According to r²SCAN-D4//ωB97X-D3(BJ), the gas-phase dissociation nBuSH → CH3CH2CH2CHSH + H (parent molecule: 1-butanethiol) (remark: not checked against measurements) has a bond dissociation energy at 0 K of 3.72 eV.

According to ωB97M-V//ωB97X-D3(BJ), the gas-phase dissociation LaCl3(NHMe2) → LaCl2(NHMe2) + Cl (remark: not checked against measurements) has a bond dissociation energy at 0 K of 5.75 eV.

At the B2GP-PLYP-D3(BJ)//ωB97X-D3(BJ) level, the reaction CFBr(g) → CBr(g) + F(g) (remark: not checked against measurements) shows a bond dissociation energy at 0 K of 4.88 eV.

At the r²SCAN-D4//ωB97X-D3(BJ) level, the gas-phase dissociation Ru(chd)(CO) → Ru(CO) + chd (chd: 1,3-cyclohexadiene) (remark: not checked against measurements) shows a bond dissociation energy at 0 K of 2.72 eV.

According to ωB97M-V//ωB97X-D3(BJ), the gas-phase dissociation RuH(CO)2 → RuH(CO) + CO (remark: not checked against measurements) has a bond dissociation energy at 0 K of 1.54 eV.

At the ωB97M-V//ωB97X-D3(BJ) level, the gas-phase dissociation In(EtCp)Me2 → InMe2 + EtCp (remark: not checked against measurements) shows a bond dissociation energy at 0 K of 2.54 eV.

According to r²SCAN-D4//ωB97X-D3(BJ), the gas-phase bond fission CF2BrCF2Br → 2 CF2Br (parent molecule: 1,2-dibromotetrafluoroethane) (remark: not checked against measurements) has a bond dissociation energy at 0 K of 3.37 eV.

According to B2GP-PLYP-D3(BJ)//ωB97X-D3(BJ), the gas-phase dissociation InCl2(NHtBu) → InCl2 + NHtBu (remark: not checked against measurements) has a bond dissociation energy at 0 K of 2.77 eV.